Computed values

compound & symmetry & functional & remark & alloy formation enthalpy from the Cm parent compounds InAl$_4$PAs$_4$ and InGa$_4$PAs$_4$ [meV per atom] \\
\hline
InAl$_2$Ga$_2$PAs$_4$ & No. 8 & r2SCAN+D3(BJ)+SOC & doubtful: it includes the strain energy of another functional's geometry & 0.864 \\